Computed values

HfGe [Pnma] by r2SCAN → heat of formation -0.69 eV/atom
Sr6Ni5O15 [P321] by r2SCAN+U → heat of formation -2.01 eV/atom
AgAu4I3Br2 [C222_1] by HSEsol → heat of formation -0.14 eV/atom
Li2ScTiB6 [P3m1] by r2SCAN → heat of formation -0.68 eV/atom
Hg2WO4 (mercurous tungstate) [C2/c] by HSE06 → heat of formation -1.36 eV/atom; vs experiment: Hg2WO4 (phase not stated): formation enthalpy = -958 kJ/mol (298 K)
CsTaO3 (cesium tantalate) [C2/m] by HSE06 → heat of formation -2.68 eV/atom
SrCaIn4Sb2As2 [P2_1/m] by HSE06+D3 → heat of formation -0.59 eV/atom
Hf2TiO6 [Pca2_1] by r2SCANh → heat of formation -3.65 eV/atom